| formula | space group | system | theory | calculated lowest direct bandgap [eV] |
|---|---|---|---|---|
| ordered CaZr0.5Ti0.5O3 | Amm2, #38 | lattice fixed to that of Sr2ZrTiO6 | PBE | 2.385 |